Task: estimate the LAK on r2SCAN geometries result for an O atom (bonded to 3 In; to 3 In and 1 Zn without the defect; 3.31 Å from the defect) at interstitial H (charge -1; as H on metal; nearest metals In at 1.8 Å, In at 2.0 Å, Ga at 3.2 Å, In at 3.3 Å and Zn at 3.5 Å) in amorphous In-Ga-Zn oxide (In:Ga:Zn = 10:1:1) (remark: such values missed their lab check; a learned potential made the glass; usually not the lowest form at this charge).
Answer: quadrupole coupling C_Q of ¹⁷O 1.98 MHz

Q: What does HSE06 on r2SCAN+rVV10 geometries give for polar orthorhombic (Pca21) ZrO$_2$ with Gd on 6.25% of the cation sites and Ta on 6.25% of the cation sites (stress-free, one quasi-random Zr28Gd2Ta2O64 cell) (remark: not checked against measurements; 4f levels left out)?
A: The calculated band gap (counting any defect levels) is 5.27 eV.

Task: estimate the DFT (r2SCAN) result for amorphous SiOCN with 11% H and one added In atom (charge +1, mean over cells) (remark: not checked against measurements; the glass is a bond-switching model).
Answer: barrier to migrate 10 Å from its lowest site 1.26 eV

Task: estimate the HSE06 (partly with r2SCAN force constants) + T-matrix and Boltzmann transport result for Sb substituting for Mg in Mg1 O1 (charge +1, no free-carrier scattering, 1e20 defects/cm³) (remark: the same calculation in r2SCAN missed its lab check on dopants that give free carriers).
Answer: mean phonon-defect scattering rate from the mass change alone (2 THz) 2.4 ns⁻¹, mean phonon-defect scattering rate from the mass change alone (3 THz) 33 ns⁻¹, mean phonon-defect scattering rate from the mass change alone (4 THz) 400 ns⁻¹, mean phonon-defect scattering rate from the mass change alone (6 THz) 68 ns⁻¹, mean phonon-defect scattering rate from the mass change alone (8 THz) 29 ns⁻¹ and mean phonon-defect scattering rate from the mass change alone (12 THz) 21 ns⁻¹

Task: estimate the hybrid DFT (HSE06) result for a pair made of a substitutional As dopant and interstitial C in Si (net spin 1 μB at charge 0 and 0 μB at charge -1) (remark: it has rearranged away from the named sites; from an extrapolated curve; such barriers missed their lab check, and real ones can be far lower).
Answer: classical capture barrier from the configuration-coordinate curves (hole capture at charge -1) 1.90 eV

Task: estimate the r2SCAN+rVV10 result for the etch step (*GeH)(*Si)2SiF + HF(g) + H2O(g) → (*Si)2SiF2 + *GeH2 + H2O(g) (HF breaking the Si-Ge dimer bond, with H2O as the proton's relay) on Si$_{0.5}$Ge$_{0.5}$(100)(2×1) with two H per dimer (one on each atom) (at the Si that starts bonded to F at 1.62, Si at 2.35, Si at 2.36 and Ge at 2.46 Å, whose 2.46 Å bond breaks, 1.22 nm² cell) (remark: one random arrangement of the alloy).
Answer: length of the new Si-F bond in the product 1.60 Å and length of the new Ge-H bond in the product 1.52 Å

Task: estimate the ωB97M-V/SMD//B3LYP-D4 result for the second transition state in the aqueous cleavage of the Ga-O bond of Ga(OH)2(H2O)-OZn(OH)(H2O)2 (a cluster model of an oxide of In, Ga, Zn or Sn, such as IGZO or ITO) by HCl (3 further explicit waters, etchant at 1 mol/L, its parts already together, a path on which the metal first binds the new group; at this point: Ga-O breaks).
Answer: Ga-O Wiberg bond order (bond to the leaving group) 0.12, intrinsic atomic orbital charge on the central Ga 1.17 e and intrinsic atomic orbital charge on the leaving O -1.02 e

Q: What does r2SCAN+rVV10 give for the Wulff shape of α (corundum, R-3c) Al2O3 (with water at a chemical potential of -1.5 eV from a free molecule's energy at 0 K, built from the faces (0001), (01-12), (10-10), (11-20)) (remark: not checked against measurements)?
A: The area share of the (11-20) faces is 18 %, the area share of the (0001) faces is 12 %, the area share of the (01-12) faces is 60 % and the area share of the (10-10) faces is 10 %.